Compound  Symmetry  Case  Method  Result
BaSrTi2O6 (BST50)  Pmm2  at 9 gigapascals  PBEsol  unit-cell parameter a 3.877 Å; b 7.748 Å; cell parameter along the c axis 3.877 Å; mass per unit volume 5.942 g/cc; mean nearest-neighbour distance 2.087 Å; min. Ba–1NN distance 2.740 Å
CdGa2As2  Cmmm  -  r2SCAN+D3(BJ)  unit-cell parameter a 3.786 Å; b 19.50 Å; cell parameter along the c axis 2.731 Å; mass per unit volume 6.616 g/cc; mean nearest-neighbour distance 2.619 Å; min. Ga–1NN distance 2.591 Å
Fe3SSe2  P4/nmm  biaxial ε∥ = -1.6%, (001) plane  rev-vdW-DF2  unit-cell parameter a 3.567 Å; cell parameter along the c axis 16.11 Å; mass per unit volume 5.792 g/cc; mean nearest-neighbour distance 2.225 Å; min. Fe–1NN distance 2.153 Å; maximum first-shell bond length around iron 2.523 Å
ordered Ta0.4Nb0.6N  P-6m2  biaxial ε∥ = -2.4%, (0001) plane  PBEsol  unit-cell parameter a 2.860 Å; cell parameter along the c axis 14.46 Å; mass per unit volume 11.52 g/cc; mean nearest-neighbour distance 2.192 Å; min. Ta–1NN distance 2.190 Å; maximum first-shell bond length around tantalum 2.198 Å